Simulation summary

HSE06 on r2SCAN geometries predicts that an O atom (bonded to 2 Ga and 2 Zn at 1.89 to 2.10 Å) in InGaZnO4 (amorphous, low density, 5.24 g/cm³) (quenched structure 2, no defects) (remark: such values missed their lab check; a learned potential made the glass) has a nuclear quadrupole coupling constant C_Q of ¹⁷O of -3.17 MHz.